First-principles data

BiScO3 [R3c, #161]; full matrix elements in PBEsol, on HSE06's bands; electron mobility μe (full matrix elements) 27 cm² V⁻¹ s⁻¹
Li3Mn3Ti2O10 [P-1]; r2SCAN+U; formation energy from the elements -2.50 eV/atom